First-principles data

| Formula | Space group | Case | Theory | Remark | Result |
|---|---|---|---|---|---|
| (101) twin boundary in monoclinic HfO2 with F substituted on an O site | - | substitution for O, distance to boundary plane 3.7 Å, q = +1, one solute atom every 0.82 nm² | r2SCAN | not checked against measurements; no finite-size charge correction | ΔE_seg from a substitutional site in bulk HfO2 (negative = attractive) -0.09 eV |
| alpha-quartz silicon dioxide | #154 | Re dopant on a Si site (Re_Si), charge +1, spin 1, about C2 symmetry, nucleus: Re with 4 O at 1.82 to 1.83 Å, part of the defect and with the most spin | PBEsol on HSE06 geometries | - | integrated spin magnetization in the atom's Voronoi volume 1.276 electrons |
| dimerized Si(100) (2×1) fully covered by OH/H pairs, one per dimer, with the OH groups in line along one side of the row | - | O atom (in C4H12O4Ti; bonded to C and Ti; accepting an H bond from O) of reacted Ti(OMe)4 (turned into C4H13O5Ti (with OH from the slab, on Si)), areal coverage of 0.85 per square nanometer | r2SCAN ΔSCF on r2SCAN+rVV10 geometries | its lab check passed, but had no case like this; the surface is metastable, as it has a lower form; other products may be lower | O 1s binding energy (referenced to the vacuum level of the adsorbate-free surface, calibrated to one measured line) 535.67 eV |
| sapphire (aluminium oxide) | - | Rh interstitial defect (Rh_i), charge 0, spin 1/2, about C1 symmetry, nucleus: O with 4 Al at 1.89 to 2.01 Å and 1 Rh at 2.41 Å, 2.41 Å from the atom with the most spin | r2SCAN on HSE06 geometries | the sign means little, as η is near 1 | ¹⁷O NQCC -1.51 MHz |